DFT results

| compound | case | method | remark | result |
|---|---|---|---|---|
| Ti(NH3)Br4(a) → TiBr4(a) + NH3(a), TiN(100), N/Ti termination | - | harmonic transition-state theory on RPBE//rev-vdW-DF2 | only an estimate, as no saddle converged | log10(k_1/s⁻¹), forward step, T = 200 °C 9.4; log10(k_1/s⁻¹), forward step, T = 300 °C 10.3; log10(k_1/s⁻¹), forward step, T = 400 °C 11.0 |
| Al(CH3)3Cl(a) → Al(CH3)2Cl(a) + CH3(a), CoAl(110), Al/Co termination | - | harmonic transition-state theory on optB88-vdW//rev-vdW-DF2 | the same calculation in rev-vdW-DF2 missed its lab check on barriers; no saddle, as the path falls straight to the products; further bonds break past the saddle | log10(k_1/s⁻¹), forward step, T = 200 °C 6.3; log10(k_1/s⁻¹), forward step, T = 300 °C 6.9; log10(k_1/s⁻¹), forward step, T = 400 °C 7.4; base-10 logarithm of the per-site reverse rate constant in s⁻¹ at 300 °C and unit coverages -0.7 |
| the reaction Mo(NH2)F4* → Mo(NH2)F3* + F* on Mo/N-terminated β-Mo2N(001) | - | harmonic transition-state theory on optB88-vdW//rev-vdW-DF2 | the same calculation in rev-vdW-DF2 missed its lab check on barriers | log10(k_1/s⁻¹), forward step, T = 200 °C 4.9; log10(k_1/s⁻¹), forward step, T = 300 °C 6.4; log10(k_1/s⁻¹), forward step, T = 400 °C 7.4; base-10 logarithm of the per-site reverse rate constant in s⁻¹ at 300 °C and unit coverages 3.3 |
| the reaction Sc(C2H4)Cl2* → ScCl2* + C2H4* on Al/Sc-terminated Al3Sc(111) | - | harmonic transition-state theory on rev-vdW-DF2 | this method missed its lab check on barriers | log10(k_1/s⁻¹), forward step, T = 200 °C 9.5; log10(k_1/s⁻¹), forward step, T = 300 °C 10.4; log10(k_1/s⁻¹), forward step, T = 400 °C 11.0; base-10 logarithm of the per-site reverse rate constant in s⁻¹ at 300 °C and unit coverages 9.7 |
| the reaction BOH* → OH* + B* on Mo(111) | - | harmonic transition-state theory on optB88-vdW//rev-vdW-DF2 | the same calculation in rev-vdW-DF2 missed its lab check on barriers | log10(k_1/s⁻¹), forward step, T = 200 °C 6.6; log10(k_1/s⁻¹), forward step, T = 300 °C 7.7; log10(k_1/s⁻¹), forward step, T = 400 °C 8.6; base-10 logarithm of the per-site reverse rate constant in s⁻¹ at 300 °C and unit coverages 6.4 |
| Al(CH3)3F* dissociation to Al(CH3)3* + F* at the (111) surface of rhodium | - | harmonic transition-state theory on rev-vdW-DF2 | this method missed its lab check on barriers; a bond is so stretched that an adsorbate may be little more than its pieces; a pose with a barely broken bond is lower; only an estimate, as no saddle converged | log10(k_1/s⁻¹), forward step, T = 200 °C 9.4; log10(k_1/s⁻¹), forward step, T = 300 °C 9.8; log10(k_1/s⁻¹), forward step, T = 400 °C 10.1 |
| the reaction CCHCO* → CHC* + CO* on Ru(0001) | - | harmonic transition-state theory on r2SCAN+rVV10//rev-vdW-DF2 | the same calculation in rev-vdW-DF2 missed its lab check on barriers | log10(k_1/s⁻¹), forward step, T = 200 °C 4.8; log10(k_1/s⁻¹), forward step, T = 300 °C 6.4; log10(k_1/s⁻¹), forward step, T = 400 °C 7.6; base-10 logarithm of the per-site reverse rate constant in s⁻¹ at 300 °C and unit coverages -0.8 |
| the reaction SiClF2* → SiF2* + Cl* on Si-terminated C54-TiSi2(111) | - | harmonic transition-state theory on r2SCAN+rVV10//rev-vdW-DF2 | the same calculation in rev-vdW-DF2 missed its lab check on barriers; the saddle has no imaginary mode on a rigid slab | log10(k_1/s⁻¹), forward step, T = 200 °C 9.3; log10(k_1/s⁻¹), forward step, T = 300 °C 9.9; log10(k_1/s⁻¹), forward step, T = 400 °C 10.3; base-10 logarithm of the per-site reverse rate constant in s⁻¹ at 300 °C and unit coverages 11.7 |
| the reaction Ni(PF3)4* → Ni(PF3)3* + PF3* on Al/Ni-terminated NiAl(110) precovered with 4.9 Al(CH3) per nm² | 1.64 nm² cell | harmonic transition-state theory on optB88-vdW//rev-vdW-DF2 | the same calculation in rev-vdW-DF2 missed its lab check on clean surfaces' barriers; only an estimate, as no saddle converged | log10(k_1/s⁻¹), forward step, T = 200 °C 4.2; log10(k_1/s⁻¹), forward step, T = 300 °C 5.5; log10(k_1/s⁻¹), forward step, T = 400 °C 6.5; base-10 logarithm of the per-site reverse rate constant in s⁻¹ at 300 °C and unit coverages -2.0 |
| dissociation of adsorbed SiCl3F into SiCl3* and F* on Si-terminated NiSi2(111) | - | harmonic transition-state theory on RPBE//rev-vdW-DF2 | only an estimate, as no saddle converged; the reactant is unbound in this method, so this means little | log10(k_1/s⁻¹), forward step, T = 200 °C 1.8; log10(k_1/s⁻¹), forward step, T = 300 °C 3.6; log10(k_1/s⁻¹), forward step, T = 400 °C 4.8 |
| reaction Al(N(CH3)2)(acac)* → Al(N(CH3)2)* + acac* on Al-terminated RuAl(100) | acac: acetylacetonate | harmonic transition-state theory on optB88-vdW//rev-vdW-DF2 | the same calculation in rev-vdW-DF2 missed its lab check on barriers | log10(k_1/s⁻¹), forward step, T = 200 °C -3.5; log10(k_1/s⁻¹), forward step, T = 300 °C -0.5; log10(k_1/s⁻¹), forward step, T = 400 °C 1.6; base-10 logarithm of the per-site reverse rate constant in s⁻¹ at 300 °C and unit coverages 10.9 |
| dissociation of adsorbed SiH3F into SiH2F* and H* on Si-terminated Mo5Si3(110) | - | harmonic transition-state theory on rev-vdW-DF2 | this method missed its lab check on barriers; the barrier may be too low, as DFT didn't follow the whole path; it probably has a faster way to split | log10(k_1/s⁻¹), forward step, T = 200 °C 12.8; log10(k_1/s⁻¹), forward step, T = 300 °C 12.8; log10(k_1/s⁻¹), forward step, T = 400 °C 12.8; base-10 logarithm of the per-site reverse rate constant in s⁻¹ at 300 °C and unit coverages 6.7; log10 γ at 300 °C, γ = reaction probability per gas-surface collision 0.0 |